1. ZnNaSeH (R-3m, #166), ε_biax = +1.5% in the (11-20) plane, all other strains zero: PBEsol E_strained − E_unstrained 1.953 meV atom⁻¹, mean in-plane stress σ_∥ (positive = tensile) 1.123 GPa
2. NbRh (P21/m): SCAN+rVV10 density of electronic states g(E) within roughly 0.2 eV on either side of the Fermi level 0.659 states/eV per atom, average v_F 4.905 10⁵ m/s